Simulation summary

[PBEsol+D3] Cd2PI(11-20) surface (P3m1, #156), d_slab = 6.5 Å (remark: doubtful: it includes the strain energy of another functional's geometry): specific surface energy = 0.42 J m⁻²
[PBEsol] zinc germanium nitride (ZnGeN2) (P3m1, #156), (11-20) surface plane, d_slab = 6.4 Å: specific surface energy = 1.23 J m⁻²
[EAM (force field)] Co2Cu(001) surface (P2/m, #10), d_slab = 12.3 Å: specific surface energy = 1.69 J m⁻²
[MACE-MPA-0 (machine-learned potential)] Cs2TlFeF6 (Fm-3m), (110) surface, 13.3 Å film: specific surface energy = 0.24 J m⁻²